DFT results

Formula  System  Theory  Remark  Result
Mo(110)-(2×1)-O, 0.5 ML O in threefold hollow sites  one impact of a neutral 25 eV Xe atom, incident along the normal, on a line that passes 0.97 Å from Mo 0.1 Å below the top and 1.70 Å from Mo at the top, slab at 0 K  r2SCAN molecular dynamics  one trajectory, not a mean  maximum depth d_max of Xe below the topmost host atom (negative above it) -1.00 Å; distance of closest approach between the projectile and any Mo atom 1.96 Å; distance of closest approach between the projectile and any O atom 2.66 Å; largest recoil energy imparted to any one molybdenum atom of the target 9.67 eV; largest recoil energy imparted to any one oxygen atom of the target 0.35 eV
p(2×2)-reconstructed clean Si(100) with buckled dimers  one impact of a neutral 25 eV Xe atom, normally incident on a substrate at 0 K, aimed 0.1 Å off the outermost silicon atom, along a line 0.10 Å from top-layer silicon and 1.82 Å from silicon 1.4 Å beneath the top  PBEsol molecular dynamics  not checked against measurements; one trajectory, not a mean  maximum depth d_max of Xe below the topmost host atom (negative above it) 2.24 Å; maximum recoil energy ER,max over slab atoms 10.11 eV